Q: What does rev-vdW-DF2 give for the band of the Ge-O stretch of OH bonded to Ge (one mode per cell) at the reacting site before the step Ge-O-H* + HfCl4 → Ge-O-HfCl3* + HCl (earlier: GeCl4 binds at O-H and loses Cl as HCl, then H2O replaces the grafted group's Cl with OH, releasing HCl (three times)) on α-cristobalite SiO2(101) surface with 4.9 single silanol groups per nm² (cell area 1.6 nm²) (remark: not checked against measurements)?
A: The out-of-plane IR intensity per cell is 0.2 km/mol.

Task: estimate the hybrid DFT (HSE06) result for interstitial C near the interface of nitrided SiO2 on 4H-SiC(11-20) (host: amorphous SiO2, depth from interface 2: 5.3 Å, coordination at charge +2: 1 O + 1 Si, at charge -1: 1 O + 2 Si) (remark: one site in one model).
Answer: spin-only total magnetic moment of the supercell, charge state 0 0.00 Bohr magnetons, nearest-neighbour distance of the C atom (C–O), q = 0 1.213 Å and q_IAO(C), charge state 0 -0.19 e

Q: What does r2SCAN-D4//ωB97X-D3(BJ) give for the metathesis reaction HfF4 + SiH2I2 → HfF3I + SiH2FI in the gas phase (remark: not checked against measurements)?
A: The ΔH of reaction at 298 K is -16.3 kJ/mol.

Task: estimate the hybrid DFT (HSE06) result for Mg on B's site in h-BN [P63/mmc] (net spin 1 μB at charge 0 and 0 μB at charge -1) (remark: it has rearranged away from the named sites; such barriers missed their lab check, and real ones can be far lower).
Answer: E_b (Marcus), hole capture, q = -1 0.60 eV

Task: estimate the harmonic transition-state theory on optB88-vdW//rev-vdW-DF2 result for the reaction TiCpCl3* → Ti(cyclo[CCHCHCHCH])Cl3* + H* on Si-terminated C49-TiSi2(021) (axes a < c < b) (remark: the same calculation in rev-vdW-DF2 missed its lab check on barriers; an adsorbed state has a lower form, perhaps behind a barrier; further bonds break past the saddle).
Answer: log10 of the forward rate coefficient in s⁻¹ at 200 °C 3.5, log10 of the forward rate coefficient in s⁻¹ at 300 °C 5.0 and log10 of the forward rate coefficient in s⁻¹ at 400 °C 6.0

Task: estimate the PBEsol on HSE06 geometries result for In on Ge's site next to S on Ge's site in diamond-cubic Ge [Fd-3m] (at the measured lattice, charge 0, spin 1/2, about C3v symmetry, nucleus: Ge with 4 Ge at 2.45 to 2.46 Å, 9.8 Å from the atom with the most spin, mean of 3 alike) (remark: the cell is far too small for this state; sensitive to the k-mesh).
Answer: integrated spin magnetization in the atom's Voronoi volume 0.005 electrons

Task: estimate the r2SCAN+rVV10 result for an anatase cell of 16 TiO2 units with 1 Dy and 1 Ta occupying Ti positions (stress-free P1 structure, lowest-energy arrangement identified) (remark: not checked against measurements).
Answer: lattice constant along the shortest axis 3.806 Å, intermediate unit-cell length 3.808 Å, max(a, b, c) 9.718 Å, V_f.u. 35.21 Å³ and maximum atomic offset with respect to the ideal structure 0.26 Å

Q: What does DFT (r2SCAN) give for interstitial S in TaSi2 [P6222] (most stable site, S takes a site of Si and pushes that atom out, S next to 3 Si and 4 Ta, host Si displaced off the lattice sites)?
A: The closest S-Si contact is 2.14 Å, the closest S-Ta contact is 2.44 Å and the d(S–V_Si) with the vacancy at the nearest ideal Si site is 0.67 Å.

Task: estimate the r2SCAN-D4//ωB97X-D3(BJ) (ωB97X-V for some structures) result for the gas-phase oxidative addition Ru(cymene) + HF → RuH(cymene)F (cymene: p-cymene) (remark: the same calculation in ωB97M-V missed its lab check on activation energies; one step's saddle wasn't found in DFT).
Answer: enthalpy of the singlet transition state for step 2 of 2 relative to the separated reactants at 298 K -1.2 kJ/mol

Q: What does HSE06 on r2SCAN geometries give for an O atom (bonded to 1 In and 2 Ga at 1.91 to 2.11 Å) in amorphous indium gallium oxide with an atomic In:Ga ratio of 1:1 (pristine, quenched model 7) (remark: such values missed their lab check; a learned potential made the glass)?
A: The ¹⁷O NMR quadrupolar coupling parameter C_Q is 4.30 MHz.

Q: What does harmonic transition-state theory on rev-vdW-DF2 give for the reaction Co(Me-amd)2* → Co(Me-amd)* + Me-amd* on Si-terminated CoSi2(111) precovered with 8.1 Cl per nm² (1.49 nm² cell, Me-amd: N,N'-dimethylacetamidinate) (remark: this method missed its lab check on clean surfaces' barriers; the surface itself rearranges; the layer rearranges into a higher form than its reference, and a lower one may exist; only an estimate, as no saddle converged; may be too fast, as any rise to the separated fragments isn't counted)?
A: The base-10 logarithm of the reaction probability per incident gas molecule at 300 °C, if not blocked by the layer is -21.5.

Q: What does HSE06 on r2SCAN geometries give for an O atom (bonded to 2 Ga and 2 Zn at 1.94 to 2.04 Å) in amorphous gallium zinc oxide with an atomic Ga:Zn ratio of 2:1 (pristine, quenched model 8) (remark: such values missed their lab check; a learned potential made the glass)?
A: The ¹⁷O NMR quadrupolar coupling parameter C_Q is -2.25 MHz.

Task: estimate the LDA on r2SCAN+rVV10 geometries result for a Pca2_1 Hf0.5Zr0.5O2(111) ferroelectric capacitor with Pt(111) electrodes under short-circuit boundary conditions (6 cation planes thick, ordered alloy, fcc Pt strained to fit the film, abrupt single-domain model, polarization counted from cubic fluorite, with 1/2 O removed and 1/2 N added for each outermost cation at its top interface, polarized toward the top interface) (remark: not checked against measurements; an electrode reconstructed; an electrode reconstructed in the reference capacitor).
Answer: n-type Schottky barrier shift at the top interface with respect to the stoichiometric case -0.19 eV

Task: estimate the hybrid DFT (HSE06) result for La on Hf's site next to interstitial Cu in monoclinic HfO2 [P21/c] (charge -1, spin 1/2, about C1 symmetry, nucleus: O with 4 Hf at 2.08 to 2.32 Å and 1 Cu at 2.23 Å, 2.23 Å from the atom with the most spin) (remark: this charge is never the stable one).
Answer: ¹⁷O isotropic hyperfine coupling constant -58.8 MHz, uniaxial hyperfine constant b of the oxygen-17 nucleus (A∥ = a + 2b) -11.3 MHz, electric quadrupole interaction constant eQV_zz/h of O-17 1.42 MHz, η 0.30, integrated spin magnetization in the atom's Voronoi volume 0.081 electrons and s-orbital spin population in the atom's PAW sphere 0.006 electrons

Task: estimate the ωB97M-V/SMD//B3LYP-D4 result for the wet-etch step in which aqueous HF2⁻ breaks the Si-O bond of the SiO2 cluster model SiF3-OSiH3 (no extra explicit H2O, [etchant] = 1 M, associative mechanism) (remark: this method missed its lab check; the change with temperature is unreliable; with so few waters the barrier may be far off).
Answer: ΔG‡(80 °C, largest rise from reactants or any earlier minimum) 61.5 kJ/mol and log10 of the Eyring rate constant per bond (s⁻¹) at 80 °C and 1 M etchant 3.8

Q: What does RPBE give for Hf diffusion along the coincidence interface of Ru(0001) with Ti-terminated TiN(111) (matched at 16:13 surface cells, rotated by 13.9°, TiN strained by 0.3% and 0.3%) (remark: the same calculation in r2SCAN missed its lab check; an idealized interface)?
A: The vacancy-mediated migration barrier of substitutional Hf on Ru sites along [2-1-10], as an Hf–vacancy pair is 2.43 eV and the vacancy-mediated migration barrier of substitutional Hf on Ru sites along [01-10], as an Hf–vacancy pair is 2.43 eV.

Task: estimate the ωB97M-V/SMD//B3LYP-D4 result for the aqueous oxidation of the Si-H bond of Si(OSiH3)2(SiH3)-H (a cluster model of silicon's native oxide) by H2O2 with HCl (3 further explicit waters, etchant at 1 mol/L, its parts already together, one-step oxidation) (remark: this method missed its lab check).
Answer: electronic energy of the reactant complex relative to the isolated reactants -30.4 kJ/mol, electronic energy of the transition state relative to the separated reactants (Si-O forms, H-O forms, Si-H breaks, O-O breaks and 2 H transfers) 68.7 kJ/mol and E_elec(PC) rel. to isolated reactants -504.3 kJ/mol

Task: estimate the rev-vdW-DF2 result for the reaction MoCl5(g) + 11/2 SiHCl3(g) + H2(g) → MoSi2(s) + 7/2 SiCl4(g) + 15/2 HCl(g) (remark: this method missed its lab check, putting depositions too far uphill).
Answer: ΔE_el for the reaction 1.11 eV, ΔG_rxn (200 °C, each gas at 1 bar) -0.73 eV, ΔG_rxn (300 °C, each gas at 1 bar) -1.10 eV and ΔG_rxn (400 °C, each gas at 1 bar) -1.46 eV

Q: What does transition-state theory on r2SCAN+rVV10 give for one CO molecule in amorphous GeS2 (at one cell's bottleneck, centred 2.46 Å from the nearest atom of the undisturbed glass, closest contact O to S 3.00 Å) (remark: not checked against measurements; a learned potential made the glass; uncertain by an order of magnitude or more; a real film may be far more permeable)?
A: The log10 P at 25 °C for that cell (dilute-gas permeability P in mol/(m·s·Pa)) is -21.6, the log10 P at 200 °C for that cell (dilute-gas permeability P in mol/(m·s·Pa)) is -19.1 and the log10 P at 400 °C for that cell (dilute-gas permeability P in mol/(m·s·Pa)) is -17.7.

Task: estimate the scalar-relativistic PBE0 result for a single gas-phase pair of neutral Tc and Re atoms (lowest state found, impact parameter b = 0, vs. E_cm) (remark: not checked against measurements; lacks spin-orbit coupling, which matters here).
Answer: turning-point distance for a collision energy of 1 eV 1.686 Å, turning-point distance for a collision energy of 3 eV 1.637 Å, turning-point distance for a collision energy of 10 eV 1.523 Å, turning-point distance for a collision energy of 30 eV 1.366 Å and turning-point distance for a collision energy of 100 eV 1.153 Å

Q: What does one-shot HSE06 on r2SCAN+rVV10 orbitals and geometries give for a free-standing (011) slab of polar orthorhombic (Pca21) ZrO2 with 8 cation layers (polar c axis, 1×2 supercell, 3 F⁻ adsorbed on the positive surface and as many O replaced by F on the negative surface per 76 Å² cell) (remark: not checked against measurements; the bare film is only metastable; it may have no barrier to the lower form; only metastable)?
A: The ionisation energy minus that of the adsorbate-free film (taken from the bulk valence band edge, mean of both sides) is 1.06 eV.

Q: What does ωB97M-V/C-PCM//B3LYP-D4 give for the wet-etch step in which aqueous HF2⁻ breaks the Si-O bond of the SiO2 cluster model Si(OSiH3)(OH)2-OSiH3 (with 2 extra explicit water molecules and 1 M etchant, via an associative route) (remark: this method missed its lab check; in ωB97M-V/SMD it lies below a neighboring minimum, so is no barrier from that side)?
A: The ΔG(separated reactants → TS2) at 25 °C (H transfer) is 33.0 kJ/mol.

Task: estimate the transition-state theory on r2SCAN+rVV10 result for a lone Co adatom on biaxially stretched single-layer WSe2 (3% tensile strain) (remark: this method missed its lab check on barriers; the adatom is metastable, as it's lower once it enters or rearranges the surface; assumes that the spin changes freely along the path).
Answer: per-path rate constant for hopping in the lowest-barrier direction at 25 °C 11 s⁻¹, per-path rate constant for hopping in the lowest-barrier direction at 100 °C 3200 s⁻¹, per-path rate constant for hopping in the lowest-barrier direction at 250 °C 2e+06 s⁻¹ and per-path rate constant for hopping in the lowest-barrier direction at 400 °C 7.2e+07 s⁻¹

Q: What does r2SCAN+rVV10 on rev-vdW-DF2 geometries give for an ordered monolayer of the carboxylic acid C7HF5O2 (R-COOH → RCOO* + ½ H2, R = pentafluorophenyl) on bare Co(0001) (3.17 molecules per nm², 2 per cell) (remark: not checked against measurements)?
A: The reaction energy per molecule relative to the uncoated surface and gas-phase molecules (negative = favorable) is -1.58 eV and the substrate workfunction (WF) before SAM deposition is 5.13 eV.